Q: What does LC-ωPBE-D3(BJ)/SMD//B3LYP-D4 give for wet-chemical scission of the organosilicate low-k model compound Si(OSiH3)2(OH)–CH3 at its Si–C bond by F⁻ plus NH4⁺ in aqueous medium (direct reaction with 1 M pre-associated etchant without forming an adduct, 3 extra explicit solvent waters) (remark: this method missed its lab check)?
A: The activation free energy at 25 °C (largest rise from the reactants or any earlier minimum) is 185.3 kJ/mol and the log10 of the pseudo-first-order Eyring rate constant per bond in s⁻¹ at 25 °C and 1 mol/L preassociated etchant is -19.7.

Task: estimate the harmonic transition-state theory on rev-vdW-DF2 result for the dissociation of adsorbed N2H4 into adsorbed NH2NH and H on N(CH3)2-precovered Mo(110) (2.7 N(CH3)2 per nm²) (surface cell area 1.12 nm²) (remark: this method missed its lab check on clean surfaces' barriers; any barrier to entering the layer is left out).
Answer: base-10 logarithm of the reaction probability per incident gas molecule at 300 °C, if not blocked by the layer 0.0

Task: estimate the r²SCAN-D4/SMD//B3LYP-D4 with no outer waters result for the aqueous conversion of [Ce(HPO4)(H2PO4)(H2O)4] (distorted pentagonal bipyramidal, doublet, ligand bound by 3 phosphoryl O, protonated at phosphoryl O ×3) to [Ce(HPO4)(H2PO4)(H2O)6] (dodecahedral, doublet, ligand bound by 2 phosphoryl O, protonated at phosphoryl O ×3) (balanced by liquid water; ligand, in any protonation state: phosphate) (remark: not checked against measurements; Ce's f orbital was held fixed, which can move it by several kJ/mol).
Answer: standard Gibbs energy change at 25 °C 14.8 kJ/mol

Task: estimate the r2SCAN result for an O atom (bonded to 2 In and 2 Zn; 3.42 Å from the defect) at interstitial H (charge -1; as a hydroxyl; nearest metals Zn at 2.5 Å, Zn at 2.6 Å, Zn at 2.6 Å, In at 2.7 Å and In at 2.7 Å) in amorphous indium-zinc oxide (1:2 In:Zn) (remark: not checked against measurements; a learned potential made the glass; it may ionize in a larger cell; metals trap two of the electrons, and in HSE06 such forms are almost never as stable as charge +1; includes a lasting rearrangement of the glass; without the cell's charged background, about 0.2 eV higher per unit of positive charge; with the core hole its sign may differ).
Answer: initial-state O 1s binding energy relative to the average for oxygen in the defect-free film 0.23 eV and ΔE_B(O 1s, initial state) with respect to the same site in the defect-free cell 0.08 eV